Computed values

According to r2SCAN+rVV10, triclinic C$_{28}$H$_{32}$Cl$_2$MnN$_8$O$_2$ (P-1) has an elastic tensor component C$_{45}$ of -2.0 GPa, an elastic tensor component C$_{46}$ of 1.3 GPa and an elastic tensor component C$_{56}$ of -1.3 GPa. At the r2SCAN+U level, Ca2CrRuO6 (C2/m) shows an elastic tensor component C$_{46}$ of -23.0 GPa.